Simulation summary

Formula; Symmetry; Method; Result
tetragonal Al2MgTe4; P-42m, tetragonal; r²SCAN+rVV10 shifted to the HSE06 gap; "RI at 589 nm (polarization ⊥ c) 2.78; real part of the refractive index for E ∥ c at 589 nm 2.76"
Hf2VIn; P4/mmm; r2SCAN meta-GGA; B_0 117 GPa
Na4CoAuO5; Cmcm; r²SCAN+U; largest local spin moment inside an integration sphere 2.75 Bohr magnetons
trigonal CrH8Mg2Sr; P-3m1, trigonal; HSE06 hybrid DFT; theoretical smallest direct band-gap energy E_g,dir 1.53 eV
tetragonal Al2FePt9; P4/mmm, tetragonal; r2SCAN meta-GGA; "⟨q_Bader⟩(Fe) 1.05 e; ⟨q_Bader⟩(Pt) -0.60 e; ⟨q_Bader⟩(Al) 2.17 e"
rhombohedral ordered Cs0.5Na0.5GaI4; R-3, rhombohedral; r²SCAN+rVV10; occupied I 5p band center relative to the valence band maximum -1.26 eV
monoclinic AgAuS3; P21/c, monoclinic; r²SCAN + spin-orbit coupling; "energy separation of the spin-split valence bands 0.00 meV; linear-in-k valence-band spin-splitting parameter 0.00 eV Å; spin splitting of the conduction band 0.00 meV; conduction-band spin-splitting coefficient α 0.00 eV Å"
tetragonal NiPt3Rh4; I4/mmm, tetragonal; r2SCAN meta-GGA; "logarithmic volume derivative of the magnetic moment 3.40; hydrostatic bulk modulus 255 GPa"
EuTl3; Pm-3m; r²SCAN+U; average spin moment per Eu atom including induced moments 7.25 Bohr magnetons
tetragonal Ga2LaMg4; P42/mnm, tetragonal; r2SCAN meta-GGA; "EFG V_zz (La) -0.86 ×10²¹ V/m²; quadrupole asymmetry parameter for lanthanum 0.95; La quadrupolar coupling constant C_Q (absolute value) 4.29 MHz; highest La NQR frequency 0.829 MHz; EFG V_zz (Mg) 0.57 ×10²¹ V/m²; quadrupole asymmetry parameter for magnesium 0.56"
AgTiVO5; C2/c; r2SCAN meta-GGA; "EFG V_zz (V) 1.29 ×10²¹ V/m²; quadrupole asymmetry parameter for vanadium 0.20; V quadrupolar coupling constant C_Q (absolute value) 1.62 MHz; highest V NQR frequency 0.345 MHz"
triclinic GaOPSe3; P1, triclinic; r2SCAN meta-GGA; electron effective mass m* 1.00 m_e